Computed values

O vacancy with extra NH, near the a-SiO<sub>2</sub>/a-InGaZnO<sub>4</sub> interface, 0.8 Å deep in a-InGaZnO<sub>4</sub>, measured from interface 1 by r²SCAN (remark: one site in one model; a metastable level in HSE06; includes a wider rearrangement of the stack; the same calculation in HSE06 missed its lab check) → E<sub>t</sub> − E<sub>v</sub> (+2/+1), a-InGaZnO<sub>4</sub> 0.65 eV
interstitial O atom in the vicinity of the a-Al<sub>2</sub>O<sub>3</sub>/a-InGaZnO<sub>4</sub> interface, 3.9 Å into the amorphous InGaZnO4 from interface 1, bonded to 1 Ga + 2 O at charge +2, bonded to 1 Ga + 2 In at charge -2 by TASK (remark: one site in one model; the glass itself may hold the carrier; its depth differs with its charge; the same calculation in HSE06 missed its lab check) → E<sub>t</sub> − E<sub>v</sub> (+1/0), a-InGaZnO<sub>4</sub> 0.03 eV